| Compound | Case | Theory | Remark | Result |
|---|---|---|---|---|
| S at the Cu(111)/C-terminated 3C-SiC(-1-1-1) coincidence interface | A = 0.72 nm² per solute, coincidence lattice of 13:9 surface meshes, azimuthal rotation 13.9°, SiC strained by -1.4% and -1.4% | PBEsol | the same calculation in r2SCAN missed its lab check; an idealized interface, with no sites tried inside the SiC | Rice-Wang ΔW_sep per solute, solute retained on the cleaved Cu surface (< 0 embrittling) -0.98 eV |
| the reaction CH2CHCCH2* + O* → CH2CCHCH* + OH* on Ru(10-15) | - | optB88-vdW//rev-vdW-DF2 | not checked against measurements | surface reaction energy ΔE, each adsorbate in its own cell 0.03 eV |